Simulation summary

compound	space group	method	density [g/cm^3]	energy above the convex hull of competing phases [meV atom⁻¹]
Lu6Sc5AlO18	Cm	r2SCAN0	7.03	51